SrAsPN4 (Cc, monoclinic); PET-MAD-S 1.6 (machine-learned potential) (remark: without LO-TO splitting); highest Γ-point phonon frequency: 1043 cm^-1